RPBE//rev-vdW-DF2 predicts that the reaction CH3CHC(O)CHCCHCHC* → CH3CHC(O)CHC* + CHCHC* on Ru(0001) has an Ea from the adsorbed reactant of 1.04 eV.